Computed values

[r²SCAN] Ag2AlGaO4 (space group P-3m1), 1 + 1 superlattice: volume = 12 Å³/atom